monoclinic TaSe<sub>3</sub> (10-1)/cubic CdSe (110) Schottky contact, lattice match 2
functional: r2SCAN+rVV10 with HSE06 band edges
remark: this method failed a lab check: a barrier's change between two metals on one substrate
electron barrier: 0.559 eV
hole barrier: 0.831 eV